Simulation summary

Si in Fd-3m, interstitial Cr at the 30° Shockley partial, Burgers vector 1/6⟨112⟩, line along ⟨110⟩, glide plane (111), core structure: glide set, with its core atoms paired along the line, one defect per 15.4 Å of line | r²SCAN (remark: this method missed its lab check) | dislocation binding energy of the defect with charge +1, positive if attractive 0.41 eV
tungsten in Im3̄m, oxygen interstitial at a 71° mixed dislocation with Burgers vector b = 1/2⟨111⟩, Burgers vector b = 1/2⟨111⟩, ξ = ⟨111⟩, glide on (110), linear defect density of 1 per 8.2 Å | r2SCAN on PBEsol geometries (remark: this method missed its lab check) | binding energy to the dislocation (positive = attractive) 2.86 eV
silicon carbide in P6₃mc, Ti on Si's site at the C core of the Frank partial of vacancy type, 4H polytype, b = 1/4[0001], ξ along ⟨11-20⟩, faulted (0001) plane, lowest-energy core among those searched, 12.3 Å line length per defect | r²SCAN (remark: this method missed its lab check in Si) | dislocation binding energy of the defect with charge 0, positive if attractive 1.79 eV
GaAs in F-43m, S on As's site at the As core of the 90° Shockley partial, Burgers vector 1/6⟨112⟩, line along ⟨110⟩, glide plane (111), core structure: glide set, with the double-period reconstruction, one defect per 16.0 Å of line | HSE06 on r2SCAN geometries (remark: the same calculation in r2SCAN missed its lab check in Si; includes the potential of a charged line, which depends on the cell) | dislocation binding energy with the Fermi level at the middle of the band gap, positive if attractive, defect charge +1 in the bulk and -1 at the dislocation core 0.70 eV | dislocation binding energy of the defect with charge +1, positive if attractive 0.09 eV
molybdenum in Im3̄m, helium interstitial at a 71° mixed dislocation with Burgers vector b = 1/2⟨111⟩, Burgers vector b = 1/2⟨111⟩, ξ = ⟨111⟩, glide on (110), linear defect density of 1 per 8.1 Å | GGA-PBEsol (remark: the same calculation in r2SCAN missed its lab check in other metals) | binding energy to the dislocation (positive = attractive) 2.18 eV
germanium in Fd3̄m, As substituting for Ge at the 90° Shockley partial, Burgers vector 1/6⟨112⟩, line along ⟨110⟩, glide plane (111), core structure: glide set, with the double-period reconstruction, one defect per 16.1 Å of line | r²SCAN (remark: this method missed its lab check in Si) | binding energy to the dislocation (positive = attractive) at a Fermi level 0.02 eV above the VBM 0.22 eV | binding energy to the dislocation (positive = attractive) at a Fermi level 0.24 eV above the VBM 0.22 eV
rhodium in Fm3̄m, substitutional Re on the Rh site at the 1/2⟨110⟩ 60° dislocation, Burgers vector b = 1/2⟨110⟩, ξ = ⟨110⟩, glide on (111), linear defect density of 1 per 8.0 Å | RPBE on PBEsol geometries (remark: the same calculation in r2SCAN missed its lab check in other metals) | binding energy to the dislocation (positive = attractive) 0.12 eV
gallium nitride in P6₃mc, Al replacing Ga at an edge-type threading dislocation with an a-type Burgers vector, Burgers vector 1/3⟨11-20⟩, line along [0001], glide plane (1-100), core structure: 5/7 ring, one defect per 10.4 Å of line | HSE06 on r2SCAN geometries (remark: the same calculation in r2SCAN missed its lab check in Si) | dislocation binding energy of the defect with charge 0, positive if attractive 0.19 eV